rev-vdW-DF2 gives Al(CH3) adsorbed on Al-terminated γ-TiAl(110) precovered with 15.3 Al per nm² (1.37 nm² cell) a shortest bond from adsorbate Al to surface Al of 2.71 Å, a Al-C bond length within the adsorbate of 1.98 Å and a C-H bond length within the adsorbate of 1.10 Å.
rev-vdW-DF2 gives AlHBr/D0_23-ZrAl₃(110) (Al-terminated) a shortest bond from adsorbate Al to surface Al of 2.66 Å, a shortest bond from adsorbate Al to surface Zr of 2.74 Å, a shortest bond from adsorbate H to surface Al of 1.77 Å, a Al-Br bond length within the adsorbate of 2.30 Å and a Al-H bond length within the adsorbate of 1.78 Å.
rev-vdW-DF2 predicts that AlH(CH₃) on Al-terminated Ni₂Al₃(10-11) has a shortest bond from adsorbate Al to surface Al of 2.71 Å, a shortest bond from adsorbate H to surface Al of 1.72 Å, a Al-C bond length within the adsorbate of 1.97 Å, a C-H bond length within the adsorbate of 1.10 Å and a Al-H bond length within the adsorbate of 1.76 Å.